DFT results

* ZrWSn2Se8 in C2/m: PET-OMat-S (machine-learned potential) Debye temperature ΘD from the average sound velocity 189.3 K
* GaAlSb2 in P-4m2: DFT (PBE) lattice parameter along the a axis 4.407 angstrom, unit-cell parameter c 6.206 angstrom, ρ_calc 4.688 g/cm3, mean nearest-neighbor separation 2.695 angstrom, average distance between Al and its 4 nearest neighbours 2.695 angstrom
* LaPd2Ge2 in I4/mmm: LAK (remark: doubtful: it includes the strain energy of another functional's geometry) enthalpy of formation -0.79 eV per atom
* InLiO in P4/mmm: DFT-LDA (remark: doubtful: it includes the strain energy of another functional's geometry) enthalpy of formation -1.29 eV per atom
* VMoN2 in P-3m1: DFT (PBE) calculated band-gap energy 0.00 eV
* ScGaO3 in P6_3/mmc: WC cell volume per atom 11.2 Å³/atom
* Li2BrCl in R-3m, m/n superlattice, m = 4, n = 4: PET-MAD-S 1.6 (machine-learned potential) cell volume per atom 18.6 Å³/atom
* VTe2, sheet, two layers, parallel, Te over a deeper Te: PW91 magnetic moment 0.29 μ_B/atom
* InGaAl2As3Sb in P1, m/n superlattice, m = 1, n = 1: HSE06@PBE calculated band-gap energy 1.27 eV
* indium monotelluride, 2D sheet, bilayer, parallel stacking, Te over Te: optB86b-vdW CBM depth below vacuum 4.18 eV
* MoRu2Co in P-6m2: r2SCAN meta-GGA average DOS within approximately ±0.4 eV of the Fermi level 1.342 states/eV per atom, largest local spin magnetic moment μ_spin 0.000 Bohr magnetons
* InGaSeTe, sheet, two layers, turned 180°, Se over Te: DFT-LDA (remark: doubtful) CBM depth below vacuum 4.87 eV
* Nb2PSbS2 in Cm: revPBE (remark: doubtful: the average over energy may be far from the value at the Fermi level itself, and can even change the other way) average DOS within approximately ±0.4 eV of the Fermi level 0.399 states/eV per atom
* gallium selenide, 2D sheet, bilayer, 180° twist, Se on top of Ga: DFT-LDA ionization potential (IP) 5.71 eV
* carbon, 2D sheet, bilayer, 0° twist, C at the hollow site: r²SCAN+rVV10 interlayer binding energy Eb of the two sheets 0.343 J/m2
* Ga6As4BiSb in Pmn2_1, m/n superlattice, m = 2, n = 2: r²SCAN+D3(BJ) (remark: doubtful: it includes the strain energy of another functional's geometry) enthalpy of formation -0.27 eV per atom